At the r²SCAN level, orthorhombic ScNiZn<sub>2</sub> (space group Cmcm) shows an absolute value of eQV_zz/h at the nickel nucleus of 20.8 MHz, a highest Ni NQR frequency of 10.4 MHz, a main component V<sub>zz</sub> of the EFG tensor at Zn of -2.91 ×10²¹ V/m², a quadrupole asymmetry parameter for zinc of 0.73, an absolute value of eQV_zz/h at the zinc nucleus of 8.59 MHz and a highest Zn NQR frequency of 2.37 MHz.